amorphous InGaZnO4 (cooled at 270 K/ps), O atom (of a hydroxyl; neighbours Zn at 2.04 Å (which has 5 O), In at 2.22 Å (6 O); H at 0.972 Å; 0.97 Å from the defect) at interstitial H (charge +1; as a hydroxyl; nearest metals Zn at 2.5 Å, Ga at 2.6 Å, In at 2.6 Å, Zn at 2.9 Å and In at 3.1 Å) by DFT-r2SCAN (remark: such values missed their lab check; a learned potential made the glass; the sign means little, as η is near 1) -> ¹⁷O quadrupolar coupling constant C_Q -6.02 MHz, asymmetry ηQ of the quadrupole coupling tensor 0.90